nitratine (NaNO3) (R-3c), -2.4% biaxial strain in the (0001) plane by HSE06@PBE => calculated band gap 5.1 eV